Simulation summary

1. amorphous Zr2Al2O7 network, one H2O molecule, most favorable site in one cell, center to nearest glass atom 1.09 Å before insertion, shortest contact after insertion 1.35 Å for H–O, no thermal motion: r2SCAN+rVV10 (remark: a learned potential made the glass; bonds of the glass change; for the intact gas, which may also react with the glass) 7th highest harmonic frequency of the guest (host atoms fixed) 520 cm-1, 8th highest harmonic frequency of the guest (host atoms fixed) 400 cm-1, 9th highest harmonic frequency of the guest (host atoms fixed) 230 cm-1
2. reactant complex of the gas-phase ligand exchange TiCpCl3 + AlH3 → TiHCpCl2 + AlH2Cl, spin-zero state: ωB97X-D3(BJ) Al–Cl separation for the bond created by the reaction 2.45 Å, MBO of the Al–Cl bond that forms in the reaction 0.40
3. oxygen interstitial defect in amorphous In-Ga-Zn oxide of metal composition In:Ga:Zn = 1:3:2, site that forms a peroxide in charge state 0, with one O bonded to Ga at 1.96 Å and Zn at 2.13 Å and the other to Ga at 1.94 and 2.19 Å: DD-PBE0 (remark: a learned potential made the glass; not checked against measurements, and a related check on crystals missed; a single hole may be bound too weakly; one site in one model) (0/-1) acceptor level below the conduction band 0.92 eV, (-1/-2) double acceptor level below the conduction band 2.15 eV, acceptor ionization energy (0/-1) 2.94 eV, (-1/-2) double acceptor level above the valence band 1.72 eV
4. IrAl (Pm-3m), free-standing 0.64 nm thick (110) film, 3 atomic layers, with 7.9 Cl atoms/nm² adsorbed in an ordered layer on the top face, 300 K, current along [1-10]: PBEsol on rescaled r2SCAN geometries (remark: not checked against measurements; the adsorbed atoms are so close that they probably repel and overlap) ballistic conductance per width G/W at -0.2 eV relative to the Fermi level 3.72 G₀/nm, ballistic conductance per width G/W at -0.1 eV relative to the Fermi level 3.60 G₀/nm, ballistic conductance per width G/W at +0.1 eV relative to the Fermi level 3.10 G₀/nm, ballistic conductance per width G/W at +0.2 eV relative to the Fermi level 2.93 G₀/nm